wurtzite-type AlN substituted with beryllium on 12.5% of the cation sites and compensating nitrogen vacancies on 4.17% of the nitrogen sites, stress-free, Al42Be6N46 SQS supercell, one configuration / r2SCAN+rVV10 (remark: this method missed its lab check) / electromechanical coupling coefficient k_t² 6.8 %
wurtzite Zn0.67Mg0.33O with 8.33% Sr on the cation sublattice, stress-free, Zn28Mg16Sr4O48 SQS supercell, one configuration / GGA-PBEsol (remark: not checked against measurements) / electromechanical coupling coefficient k_t² 14.5 %
(Ga, Gd)-codoped w-AlN with Ga on 8.33% and Gd on 8.33% of cation sites, stress-free, Al40Ga4Gd4N48 SQS supercell, one configuration / r²SCAN (remark: the same calculation in r2SCAN+rVV10 missed its lab check) / electromechanical coupling coefficient k_t² 6.3 %
(Ca, Ta)-codoped w-AlN with Ca on 8.33% and Ta on 4.17% of cation sites, stress-free, Al42Ca4Ta2N48 SQS supercell, one configuration / GGA-PBEsol (remark: the same calculation in r2SCAN+rVV10 missed its lab check) / electromechanical coupling coefficient k_t² 10.4 %
wurtzite Ga0.75Sc0.25N with 8.33% Lu on the cation sublattice, stress-free, Ga32Sc12Lu4N48 SQS supercell, one configuration / GGA-PBEsol (remark: not checked against measurements) / electromechanical coupling coefficient k_t² 11.6 %
wurtzite GaN with 33.3% Sb on the cation sublattice, stress-free, Ga32Sb16N48 SQS supercell, one configuration / r²SCAN (remark: not checked against measurements; functionals disagree widely) / electromechanical coupling coefficient k_t² 2.5 %
wurtzite GaN with Zn on 12.5% of the cation sites and Si on 12.5% of the cation sites, stress-free, one quasi-random Ga36Zn6Si6N48 cell / GGA-PBEsol (remark: not checked against measurements) / electromechanical coupling coefficient k_t² 1.3 %
wurtzite GaN with 25% Sc on the cation sublattice, the Sc atoms occupying only every other basal plane, unstrained Ga36Sc12N48 supercell / r2SCAN+rVV10 (remark: not checked against measurements) / electromechanical coupling coefficient k_t² 4.4 %
wurtzite Al0.75Sc0.25N with Zn on 4.17% of the cation sites and Zr on 4.17% of the cation sites, stress-free, one quasi-random Al32Sc12Zr2Zn2N48 cell / r2SCAN+rVV10 (remark: this method missed its lab check) / electromechanical coupling coefficient k_t² 17.5 %
wurtzite Al0.83Sc0.17N with 16.7% La on the cation sublattice, stress-free, Al32Sc8La8N48 SQS supercell, one configuration / HSE (remark: the same calculation in r2SCAN+rVV10 missed its lab check) / electromechanical coupling coefficient k_t² 10.5 %
wurtzite-type Al0.75Sc0.25N substituted with zinc on 6.25% of the cation sites and compensating nitrogen vacancies on 2.08% of the nitrogen sites, stress-free, Al33Sc12Zn3N47 SQS supercell, one configuration / GGA-PBEsol (remark: the same calculation in r2SCAN+rVV10 missed its lab check) / electromechanical coupling coefficient k_t² 15.9 %
(Mg, Ge)-codoped w-AlN with Mg on 16.7% and Ge on 16.7% of cation sites, stress-free, Al32Mg8Ge8N48 SQS supercell, one configuration / r²SCAN (remark: the same calculation in r2SCAN+rVV10 missed its lab check) / electromechanical coupling coefficient k_t² 5.4 %